HISS run on O vacancy with added H near the amorphous HfO2/amorphous SiO2 interface, 1.2 Å into the amorphous HfO2 from interface 1 (remark: one site in one model; shallow levels aren't counted; the passivant doesn't stay bonded at the defect; includes a wider rearrangement of the stack; its rebonding leaves an atom further out short of a bond; its depth differs with its charge) finished: lowest-formation-energy charge state with the Fermi level at the valence band edge of amorphous HfO2 = 3 e, equilibrium charge state at EF = EC in a-HfO2 = -1 e
r2SCAN run on V_O near the a-HfO2/a-Al2O3 interface, 4.2 Å into the amorphous Al2O3 from interface 2, at a site bonded to 3 Al (remark: one site in one model; shallow levels aren't counted; a nearby site is lower; a lower state of another sort isn't counted; a lower structure may be missing) finished: lowest-formation-energy charge state with the Fermi level at the valence band edge of amorphous HfO2 = 2 e, equilibrium charge state at EF = EC in a-HfO2 = 0.00 e